{"formula": "Al(CH3)2Cl on Al/Co-terminated CoAl(110) in the presence of preadsorbed CH2CHCH2 (3.3 × 10¹⁴ cm⁻²)", "case": "slab cell with a surface area of 0.91 nm²", "xc": "rev-vdW-DF2", "minimum adsorbate–surface Al–Co distance [angstrom]": 2.46, "minimum adsorbate–surface Cl–Co distance [angstrom]": 2.32, "Al–C bond length in the adsorbate [angstrom]": 2.00, "Al–Cl bond length in the adsorbate [angstrom]": 2.37}